HSE06 on r2SCAN geometries gives a Ga atom (bonded to 4 O; 3.08 Å from the defect) at an O vacancy (charge +2; the missing O was bonded to 2 In, 1 Ga and 1 Zn; nearest metals Ga at 2.1 Å, In at 2.2 Å, In at 2.7 Å, Zn at 2.9 Å and Ga at 3.1 Å) in a-InGaZnO4 (low density, 4.75 g/cc) (remark: such values missed their lab check; a learned potential made the glass; includes a lasting rearrangement of the glass) a ⁷¹Ga QCC (C_Q) of 23.6 MHz.